{"compound": "Ge2H6O2S", "space_group": "Cmcm", "method": "rVV10", "remark": "doubtful", "directionally averaged hole effective mass (harmonic mean) [m₀]": 1.184}
{"compound": "trigonal LaLiCdAs2", "space_group": "P3m1", "system": "+1.5% (0001) biaxial strain, out-of-plane dimension fixed", "method": "SCAN", "directionally averaged hole effective mass (harmonic mean) [m₀]": 0.254}
{"compound": "tetragonal CaGe2S3", "space_group": "I4/mmm", "system": "constrained to the CaSn2S3 lattice", "method": "DFT (PBEsol)", "directionally averaged hole effective mass (harmonic mean) [m₀]": 0.165}
{"compound": "triclinic C6H10Cl4N4Pt", "space_group": "P-1", "system": "P = 2 GPa", "method": "rVV10", "remark": "doubtful", "directionally averaged hole effective mass (harmonic mean) [m₀]": 2.904}